Formula & Symmetry & Case & Theory & Result \\
\hline
tetragonal BeCN2 & I-4m2, #119 & - & HSE06 hybrid DFT & theoretical band-gap energy 5.0 eV \\
monoclinic Mg8FeGa8Al7O32 & C2, #5 & - & r2SCAN meta-GGA & crystallographic density Dx 4.60 g/cm3; energy relative to competing phases 6 meV per atom; cohesive energy per atom 5.56 eV per atom \\
trigonal CdZn4Te5 & P3m1, #156 & - & DD-r2SCANH with spin-orbit coupling & smallest vertical gap relative to the band gap Eg, both from DD-r2SCANH 0.00 eV \\
orthorhombic CaHfO3 & - & - & r2SCAN meta-GGA & r2SCAN-calculated ε_inf 4.08 \\
hexagonal Sr3(BO3)P & P63/mmc, #194 & - & r2SCAN+rVV10 & total magnetic moment per atom 0.0 μB per atom \\
monoclinic Ba3Sr4Ge13 & P21/m, #11 & - & r2SCAN meta-GGA & volume per atom 27 Å^3/atom \\
(112)-oriented monoclinic La2HfRuO6 surface & P21/c, #14 & - & r2SCAN meta-GGA & surface energy σ 1.5 J m-2 \\
tetragonal Zr2TiTe2 & I4/mmm, #139 & - & r2SCAN+rVV10 & volume per atom 25 Å^3/atom \\
triclinic Na2Co5O10 & P-1, #2 & - & r2SCAN+U+rVV10 & volume per atom 11 Å^3/atom \\
Ba2PdHO2 & Immm & (114) surface & r2SCAN+rVV10 & work function 3.5 eV \\
tetragonal Zn2GaPN4 & I-4, #82 & - & HSE06 hybrid DFT & theoretical minimum direct energy gap 4.46 eV; theoretical band gap with SOC 3.93 eV \\
monoclinic In2O(NH)(OH)Cl & P21, #4 & - & HSE06+D3 & total magnetic moment per atom 0.0 μB per atom \\
monoclinic Ra2Ba2O(O2)3 & C2/m, #12 & - & r2SCAN+rVV10 & volume per atom 18 Å^3/atom \\
Sc2Ti4GeO13 & Cm & - & r2SCAN meta-GGA & crystallographic density Dx 3.98 g/cm3; energy relative to competing phases 35 meV per atom; cohesive energy per atom 6.59 eV per atom \\
Zr6Ni16Si7 G-phase & - & elements: metals & r2SCAN meta-GGA & lowest antisite pair formation energy 1.35 eV \\
Pt2GeSi & P21/m & - & r2SCAN meta-GGA & crystallographic density Dx 12.91 g/cm3; energy relative to competing phases 8 meV per atom; cohesive energy per atom 5.55 eV per atom; N(EF) 0.23 per eV per atom \\